{"compound": "MnV2Br6", "space_group": "#12", "method": "HSE06", "remark": "not the ground state", "calculated energy band gap [eV]": 3.41}